Compound, Symmetry, System, Method, Lattice constant a [Å], Lattice constant c [Å]
GaInPAs, "P-4m2, #115", under +1.5% of biaxial strain in the (001) plane (on the ordered crystal's own axes), PBEsol, 4.130, 11.40